- perovskite CaSnO3(010)/Si(100) interface, coincidence cell 3: r2SCAN+rVV10 with HSE06 band edges VBM of CaSnO3 relative to Si -3.22 eV, CBM of CaSnO3 relative to Si -0.123 eV
- Si(110)/AlSb(110) interface: r2SCAN+rVV10 with HSE06 band edges VBM of Si relative to AlSb 0.228 eV, CBM of Si relative to AlSb -0.211 eV
- I4/mmm Bi2O2Se(112) on P63/mmc BN(0001): r2SCAN+rVV10 with HSE06 band edges VBM of Bi2O2Se relative to BN 1.62 eV, CBM of Bi2O2Se relative to BN -2.95 eV
- Cu3NbSe4(110)/Si(100) interface, coincidence cell 3: r2SCAN+rVV10 with HSE06 band edges VBM of Cu3NbSe4 relative to Si -0.791 eV, CBM of Cu3NbSe4 relative to Si 0.242 eV